DFT results

| formula | case | theory | remark | result |
|---|---|---|---|---|
| single Hf atom adsorbed at an A-type, square-microfaceted step of Ag(111) | - | transition-state theory on r²SCAN+rVV10 | this method missed its lab check on barriers; the adatom is metastable, as it's lower once it enters or rearranges the surface | downhill hop rate across the step edge, per path, 25 °C 0.39 s⁻¹; downhill hop rate across the step edge, per path, 100 °C 140 s⁻¹; downhill hop rate across the step edge, per path, 250 °C 110000 s⁻¹; downhill hop rate across the step edge, per path, 400 °C 4.6e+06 s⁻¹ |
| amorphous In-Ga-O with In:Ga = 2:1 | Ga atom (neighbours O at 1.84, 1.87, 1.92 and 1.97 Å; H at 1.73 Å; nearest metal In at 3.11 Å; 1.73 Å from the defect) at an O vacancy with one H 4.3 Å away (charge -1; as H on metal; the missing O was bonded to 2 In and 1 Ga; the metals nearest to the vacant site are In at 1.8 Å, In at 2.0 Å, In at 2.2 Å, In at 2.3 Å and In at 3.8 Å) | LAK on r²SCAN geometries | such values missed their lab check; a learned potential made the glass; it may ionize in a larger cell; metals trap two of the electrons, and in HSE06 such forms are almost never as stable as charge +1 | NQCC C_Q for Ga-71 -10.6 MHz; electric-field-gradient (EFG) asymmetry η 0.23 |
| amorphous In-Ga-Zn-O (In:Ga:Zn = 5:1:3) | O atom (of a hydroxyl; neighbours Ga at 1.97 Å (which has 4 O), In at 2.16 Å (5 O), Zn at 2.35 Å (5 O); H at 0.994 Å; 0.99 Å from the defect) at interstitial H (charge +1; as a hydroxyl; nearest metals Ga at 2.3 Å, In at 2.5 Å, Ga at 2.8 Å, In at 2.9 Å and Zn at 3.0 Å) | LAK on r²SCAN geometries | such values missed their lab check; a learned potential made the glass; includes a lasting rearrangement of the glass; the sign means little, as η is near 1 | ¹⁷O C_Q -4.15 MHz; electric-field-gradient (EFG) asymmetry η 0.95 |
| interstitial O near the interface of monoclinic HfO2(001) on amorphous SiO2 | 2.2 Å into the monoclinic HfO2 from interface 1, bonded to 2 Hf + 1 O at charge +2, bonded to 2 Hf + 1 Si at charge -2, Fermi level at the VBM of monoclinic HfO2, against O2 molecules | HISS | one site in one model; the defect moves or rebonds away from this site; not checked against measurements | E_f (q = 0) 1.44 eV |